[r2SCAN+rVV10] Ge2SeI2 (space group No. 8): magnetization M = 0.00 μB per atom
[HSE06+D3] AlInTe2 (space group No. 140): magnetization M = 0.00 μB per atom
[r2SCAN+D4] ZrNCl (space group R-3m): magnetization M = 0.00 μB per atom
[r2SCAN] ZnCdS2 (space group No. 122): magnetization M = 0.00 μB per atom
[r2SCAN] KHg2Tl2 (space group I4/mmm): magnetization M = 0.00 μB per atom
[r2SCAN+rVV10] Hf2CaSe4 (space group No. 10): magnetization M = 0.00 μB per atom
[r2SCAN] K3AsO4 (space group Pnma): magnetization M = 0.00 μB per atom
[HSE06] Pt3Sn2Se6 (space group P3m1): magnetization M = 0.00 μB per atom
[r2SCAN] Zn2Pd3TiH (space group No. 123): magnetization M = 0.00 μB per atom
[r2SCAN] yttrium metaborate (space group No. 187): magnetization M = 0.00 μB per atom
[PBE] Re3Nb3Si2P (space group No. 189): magnetization M = 0.00 μB per atom
[r2SCAN+rVV10] PdNiNb6 (space group No. 200): magnetization M = 0.00 μB per atom
[r2SCAN] elpasolite Cs2LiYCl6 (space group Fm-3m): magnetization M = 0.00 μB per atom
[PBEsol] RbHTe (space group No. 160): magnetization M = 0.00 μB per atom
[r2SCAN] TiTa2SnH2 (space group Pmmm): magnetization M = 0.00 μB per atom
[PBEsol] PdAs (space group No. 194): magnetization M = 0.00 μB per atom
[r2SCAN] MoNbNaO6 (space group No. 4): magnetization M = 0.00 μB per atom
[r2SCAN] monoclinic copper germanium sulphide (space group No. 9): magnetization M = 0.00 μB per atom
[r2SCAN] pyrite-type platinum dinitride: magnetization M = 0.00 μB per atom
[r2SCAN] Al3Ni2La (space group No. 63): magnetization M = 0.00 μB per atom
[r2SCAN] MnP-type nickel monogermanide: magnetization M = 0.00 μB per atom
[r2SCAN] K2HfAs6O12 (space group R-3): magnetization M = 0.00 μB per atom
[r2SCAN+rVV10] CuLa3SiSe7 (space group No. 173): magnetization M = 0.00 μB per atom
[r2SCAN] Pd2Ca7Sr (space group No. 12): magnetization M = 0.00 μB per atom
[r2SCAN] Re6NdSi2 (space group No. 139) (remark: 4f moments left out): magnetization M = 0.00 μB per atom
[r2SCAN+D4] GeO5S (space group No. 15): magnetization M = 0.00 μB per atom
[r2SCAN+U+rVV10] Cs2NiVBr6 (space group Fm-3m): magnetization M = 0.50 μB per atom
[r2SCAN] Na3Sm2B3O9 (space group No. 46) (remark: 4f moments left out): magnetization M = 0.00 μB per atom
[r2SCAN] La2SrS2F4 (space group No. 139): magnetization M = 0.00 μB per atom
[r2SCAN+rVV10] Li5KSe3 (space group No. 156): magnetization M = 0.00 μB per atom
[HSE06] chalcopyrite CuInS2 (space group I-42d): magnetization M = 0.00 μB per atom
[r2SCAN] MoBa2O3F4 (space group No. 9): magnetization M = 0.00 μB per atom